Computed values

At the LAK on r2SCAN geometries level, an O atom (bonded to 1 In, 2 Ga and 1 Zn at 1.87 to 2.37 Å) in amorphous InGaZnO4 of low density (5.24 g/cm³) (defect-free, quenched sample 6) (remark: such values missed their lab check; a learned potential made the glass; the sign means little, as η is near 1) shows a quadrupole coupling C_Q of ¹⁷O of 2.57 MHz.
According to HSE06 on r2SCAN geometries, an O atom (bonded to 3 In and 1 Zn; 2.93 Å from the defect) at interstitial H (charge -1; as H on metal; nearest metals Zn at 1.7 Å, Zn at 1.8 Å, In at 2.6 Å, In at 2.9 Å and Ga at 3.0 Å) in amorphous In-Ga-Zn-O (In:Ga:Zn = 5:1:6) (remark: such values missed their lab check; a learned potential made the glass; usually not the lowest form at this charge) has a quadrupole coupling C_Q of ¹⁷O of 4.47 MHz.
According to LAK on r2SCAN geometries, an O atom (bonded to 2 In and 2 Ga at 1.92 to 2.32 Å) in amorphous indium-gallium oxide (1:2 In:Ga) (non-defective cell, melt-quench realization 2) (remark: such values missed their lab check; a learned potential made the glass) has a quadrupole coupling C_Q of ¹⁷O of 3.12 MHz.
According to DFT-r2SCAN, an O atom (bonded to 3 In and 1 Ga; 2.94 Å from the defect) at an O vacancy holding one H (charge -1; as H on metal; the missing O was bonded to 2 In and 1 Ga; nearest metals Ga at 1.9 Å, In at 2.2 Å, In at 2.5 Å, In at 3.5 Å and In at 3.7 Å) in amorphous In-Ga-Zn-O (In:Ga:Zn = 3:1:1) (remark: such values missed their lab check; a learned potential made the glass; it may ionize in a larger cell; metals trap two of the electrons, and in HSE06 such forms are almost never as stable as charge +1) has a quadrupole coupling C_Q of ¹⁷O of -2.07 MHz and a field-gradient asymmetry η of 0.45.
At the HSE06 on r2SCAN geometries level, an O atom (bonded to 1 Ga and 2 Zn; 2.77 Å from the defect) at interstitial H (charge -1; as H on metal; nearest metals Zn at 1.6 Å, Zn at 1.7 Å, Zn at 2.9 Å, Ga at 3.0 Å and Zn at 3.2 Å) in amorphous gallium-zinc oxide (1:2 Ga:Zn) (remark: such values missed their lab check; a learned potential made the glass; usually not the lowest form at this charge) shows a quadrupole coupling C_Q of ¹⁷O of -2.67 MHz.
According to HSE06 on r2SCAN geometries, an O atom (neighbours Ga at 1.80 Å (which has 4 O), Zn at 1.97 Å (4 O), In at 2.30 Å (6 O); 2.45 Å from the defect) at interstitial H (charge -1; as H on metal; nearest metals In at 1.8 Å, Ga at 2.4 Å, Zn at 2.6 Å, Zn at 2.7 Å and Ga at 3.3 Å) in amorphous In-Ga-Zn-O (In:Ga:Zn = 1:1:4) (remark: such values missed their lab check; a learned potential made the glass; usually not the lowest form at this charge) has a quadrupole coupling C_Q of ¹⁷O of -4.08 MHz and a field-gradient asymmetry η of 0.85.
According to LAK on r2SCAN geometries, an O atom (bonded to 1 In and 2 Ga; 2.50 Å from the defect) at interstitial H (charge -1; as H on metal; nearest metals Ga at 1.5 Å, Ga at 2.7 Å, In at 2.8 Å, Ga at 3.0 Å and Ga at 3.0 Å) in amorphous In-Ga-Zn-O (In:Ga:Zn = 1:2:1) (remark: such values missed their lab check; a learned potential made the glass; usually not the lowest form at this charge; includes a lasting rearrangement of the glass) has a quadrupole coupling C_Q of ¹⁷O of 5.25 MHz.
According to r2SCAN with semicore states, an O atom (bonded to 2 In and 2 Ga at 1.95 to 2.29 Å) in amorphous In-Ga-Zn-O (In:Ga:Zn = 1:4:1) (non-defective cell, melt-quench realization 2) (remark: such values missed their lab check; a learned potential made the glass) has a quadrupole coupling C_Q of ¹⁷O of -2.53 MHz.
At the r2SCAN with semicore states level, an O atom (bonded to 2 Ga and 1 Zn at 1.90 to 1.98 Å) in amorphous In-Ga-Zn-O (In:Ga:Zn = 1:3:2) (non-defective cell, melt-quench realization 1) (remark: such values missed their lab check; a learned potential made the glass) shows a quadrupole coupling C_Q of ¹⁷O of 4.65 MHz.
According to LAK on r2SCAN geometries, an O atom (bonded to 4 In at 2.15 to 2.22 Å) (the highest in coupling of 3 such) in amorphous In-Ga-Zn-O (In:Ga:Zn = 5:1:3) (non-defective cell, melt-quench realization 1) (remark: such values missed their lab check; a learned potential made the glass) has a quadrupole coupling C_Q of ¹⁷O of 2.56 MHz.
According to HSE06 on r2SCAN geometries, an O atom (bonded to 1 In, 2 Ga and 1 Zn at 1.88 to 2.32 Å) in amorphous In-Ga-Zn-O (In:Ga:Zn = 1:1:2) (non-defective cell, melt-quench realization 1) (remark: such values missed their lab check; a learned potential made the glass) has a quadrupole coupling C_Q of ¹⁷O of -2.65 MHz.
According to HSE06 on r2SCAN geometries, an O atom (bonded to 2 In and 1 Ga at 1.86 to 2.22 Å) in amorphous In-Ga-Zn-O (In:Ga:Zn = 3:1:2) (non-defective cell, melt-quench realization 2) (remark: such values missed their lab check; a learned potential made the glass) has a quadrupole coupling C_Q of ¹⁷O of 4.77 MHz.
At the HSE06 on r2SCAN geometries level, an O atom (bonded to 1 Ga and 3 Zn; 2.43 Å from the defect) at interstitial H (charge -1; as H on metal; nearest metals Ga at 1.7 Å, Zn at 2.0 Å, Zn at 2.4 Å, Zn at 2.8 Å and Zn at 3.2 Å) in amorphous In-Ga-Zn-O (In:Ga:Zn = 2:1:3) (remark: such values missed their lab check; a learned potential made the glass; usually not the lowest form at this charge; the sign means little, as η is near 1) shows a quadrupole coupling C_Q of ¹⁷O of 2.81 MHz.
At the HSE06 on r2SCAN geometries level, an O atom (bonded to 3 Ga; to 2 Ga without the defect; 3.65 Å from the defect) at interstitial H (charge -1; as a hydroxyl; nearest metals Ga at 2.5 Å, Ga at 2.5 Å, Ga at 2.6 Å, Ga at 2.7 Å and Ga at 2.7 Å) in Ga2O3 in the amorphous phase (remark: such values missed their lab check; a learned potential made the glass; metals trap two of the electrons, and in HSE06 such forms are almost never as stable as charge +1; includes a lasting rearrangement of the glass) shows a quadrupole coupling C_Q of ¹⁷O of 4.99 MHz.
At the HSE06 on r2SCAN geometries level, an O atom (bonded to 4 In; 3.79 Å from the defect) at interstitial H (charge -1; as a hydroxyl; nearest metals In at 2.6 Å, Zn at 2.6 Å, In at 2.7 Å, In at 2.8 Å and Zn at 2.9 Å) in amorphous In-Ga-Zn-O (In:Ga:Zn = 10:1:1) (remark: such values missed their lab check; a learned potential made the glass; it may ionize in a larger cell; metals trap two of the electrons, and in HSE06 such forms are almost never as stable as charge +1) shows a quadrupole coupling C_Q of ¹⁷O of 2.29 MHz.
At the HSE06 on r2SCAN geometries level, an O atom (bonded to 1 In and 2 Ga; 2.35 Å from the defect) at an O vacancy holding one H (charge -1; as H on metal; the missing O was bonded to 1 In and 2 Ga; nearest metals Ga at 1.6 Å, Ga at 2.2 Å, In at 2.5 Å, Ga at 2.7 Å and Ga at 3.5 Å) in amorphous In-Ga-Zn oxide (In:Ga:Zn = 2:3:1) (remark: such values missed their lab check; a learned potential made the glass; it may ionize in a larger cell; metals trap two of the electrons, and in HSE06 such forms are almost never as stable as charge +1) shows a quadrupole coupling C_Q of ¹⁷O of 5.90 MHz.
At the DFT-r2SCAN level, an O atom (bonded to 3 In; 3.67 Å from the defect) at interstitial H (charge +1; as a hydroxyl; nearest metals In at 2.6 Å, In at 2.6 Å, In at 2.9 Å, In at 3.0 Å and In at 3.2 Å) in In2O3 in the amorphous phase (remark: such values missed their lab check; a learned potential made the glass; the sign means little, as η is near 1) shows a quadrupole coupling C_Q of ¹⁷O of -3.98 MHz and a field-gradient asymmetry η of 0.98.
At the DFT-r2SCAN level, an O atom (bonded to 1 In and 2 Zn at 1.88 to 2.09 Å) in amorphous indium-zinc oxide (1:5 In:Zn) (non-defective cell, melt-quench realization 1) (remark: such values missed their lab check; a learned potential made the glass) shows a quadrupole coupling C_Q of ¹⁷O of 3.78 MHz and a field-gradient asymmetry η of 0.45.
According to HSE06 on r2SCAN geometries, an O atom (bonded to 1 Ga and 3 Zn; 2.99 Å from the defect) at an O vacancy holding one H (charge -1; as H on metal; the missing O was bonded to 1 In, 1 Ga and 2 Zn; nearest metals Ga at 1.5 Å, In at 1.9 Å, Zn at 2.2 Å, In at 3.0 Å and In at 3.6 Å) in amorphous In-Ga-Zn-O (In:Ga:Zn = 2:1:2) (remark: such values missed their lab check; a learned potential made the glass; metals trap two of the electrons, and in HSE06 such forms are almost never as stable as charge +1) has a quadrupole coupling C_Q of ¹⁷O of -4.02 MHz.
According to DFT-r2SCAN, an O atom (bonded to 2 In and 1 Ga; to 2 In, 1 Ga and 1 Zn without the defect; 3.66 Å from the defect) at an O vacancy (charge 0; the missing O was bonded to 1 In, 1 Ga and 1 Zn; nearest metals Zn at 1.5 Å, Ga at 1.7 Å, In at 2.1 Å, Ga at 2.9 Å and Zn at 3.5 Å) in amorphous In-Ga-Zn-O (In:Ga:Zn = 2:1:1) (remark: such values missed their lab check; a learned potential made the glass) has a quadrupole coupling C_Q of ¹⁷O of 4.59 MHz and a field-gradient asymmetry η of 0.56.
At the HSE06 on r2SCAN geometries level, an O atom (bonded to 1 In and 2 Ga; 2.58 Å from the defect) at an O vacancy holding one H (charge +1; as H on metal; the missing O was bonded to 1 In and 3 Ga; nearest metals Ga at 2.0 Å, In at 2.3 Å, Ga at 2.4 Å, Ga at 2.9 Å and In at 3.6 Å) in amorphous indium-gallium oxide (1:5 In:Ga) (remark: such values missed their lab check; a learned potential made the glass) shows a quadrupole coupling C_Q of ¹⁷O of 3.56 MHz.
At the LAK on r2SCAN geometries level, an O atom (bonded to 2 In and 1 Ga at 1.80 to 2.15 Å) in amorphous In-Ga-Zn-O (In:Ga:Zn = 2:2:1) (non-defective cell, melt-quench realization 6) (remark: such values missed their lab check; a learned potential made the glass) shows a quadrupole coupling C_Q of ¹⁷O of 4.84 MHz.
At the HSE06 on r2SCAN geometries level, an O atom (neighbours Ga at 1.86 Å (which has 4 O), Zn at 1.95 Å (4 O), Zn at 2.00 Å (3 O), Zn at 2.24 Å (4 O); 2.69 Å from the defect) at an O vacancy (charge 0; the missing O was bonded to 4 Zn; nearest metals Zn at 1.6 Å, Zn at 1.7 Å, Zn at 1.8 Å, Zn at 1.9 Å and Zn at 2.7 Å) in amorphous In-Ga-Zn oxide (In:Ga:Zn = 1:3:6) (remark: such values missed their lab check; a learned potential made the glass) shows a quadrupole coupling C_Q of ¹⁷O of 3.37 MHz and a field-gradient asymmetry η of 0.33.
According to HSE06 on r2SCAN geometries, an O atom (bonded to 2 Ga and 2 Zn; to 1 Ga and 2 Zn without the defect; 3.86 Å from the defect) at an O vacancy (charge +2; the missing O was bonded to 1 Ga and 3 Zn; nearest metals Ga at 2.1 Å, Zn at 2.2 Å, Zn at 2.2 Å, Zn at 2.2 Å and Ga at 3.0 Å) in amorphous gallium-zinc oxide (1:1 Ga:Zn) (remark: such values missed their lab check; a learned potential made the glass; includes a lasting rearrangement of the glass) has a quadrupole coupling C_Q of ¹⁷O of -3.48 MHz.